| crystal | space group | functional | unscreened free-carrier plasma energy ħω_p [eV] | minimum principal-axis bare plasma energy ħω_p,min [eV] | lowest plasmon energy ħω_pl [eV] | quasi-static Q$_{LSPR}$ (−ε$_1$/ε$_2$) at 633 nm | solar energy absorption of an opaque layer [%] | VLT (10 nm film) [%] |
|---|---|---|---|---|---|---|---|---|
| monoclinic intermetallic Ca$_2$Ag$_2$Al$_3$ | C2/m, #12 | r2SCAN | 4.61 | 4.36 | 12.18 | 0.44 | 35 | 27 |